{"formula": "W2Cr", "sg": "I4/mmm, No. 139", "case": "(110) facet, 10.8 Å film", "xc": "DFT-r2SCAN", "calculated band gap [eV]": 0.0}
{"formula": "Ru2RhCoAl4", "sg": "R3m, No. 160", "case": "(11-20) facet, 10.4 Å film", "xc": "DFT-HSE06", "calculated band gap [eV]": 0.0}
{"formula": "Cd4ZnS4Se", "sg": "R3m", "xc": "DFT-HSE06", "calculated band gap [eV]": 2.1}
{"formula": "PdNiZnIn", "sg": "F-43m, No. 216", "case": "(110) facet, 10.9 Å film", "xc": "GAM", "calculated band gap [eV]": 0.0}
{"formula": "MgSnF6", "sg": "R-3", "case": "(11-20) surface, 13.3 Å film", "xc": "DFT-HSE06", "calculated band gap [eV]": 7.1}
{"formula": "ZrCuAl", "sg": "P-62m, No. 189", "xc": "HSEsol", "calculated band gap [eV]": 0.0}
{"formula": "barium bismuth oxyborate (BaBiBO4)", "sg": "C2/m, No. 12", "xc": "DFT-HSE06", "calculated band gap [eV]": 4.2}
{"formula": "CsTlTeSe2", "sg": "C2/m, No. 12", "case": "(010) facet, 8.1 Å film", "xc": "DFT-r2SCAN", "calculated band gap [eV]": 0.4}